Calculated properties

We ran DFT-HSE06 on Ca<sub>6</sub>SnSiO<sub>2</sub> (No. 123) (P4/mmm order with 67% unlike pairs) and found that its energy difference ΔE with respect to the Fm-3m ordered configuration is -2.544 meV/atom.
We ran DFT-r2SCAN on LaBiCu<sub>2</sub>O<sub>4</sub> (No. 164) (on the lattice of LaYCu2O4) and found that its elastic modulus C<sub>13</sub> is 117.6 GPa, its elastic modulus C<sub>33</sub> is 241.7 GPa, its elastic modulus C<sub>44</sub> is 1.16 GPa and its polycrystalline Poisson's ratio ν (Hill average) is 0.451.
We ran DFT (LDA) on Cr<sub>6</sub>NiPt (No. 200) and found that its atomic volume is 11.4 A^3/atom.
When GaAs<sub>5</sub>Se<sub>6</sub>Te<sub>3</sub> (No. 156) is calculated with CAM-B3LYP, the computed energy band gap is 2.98 eV.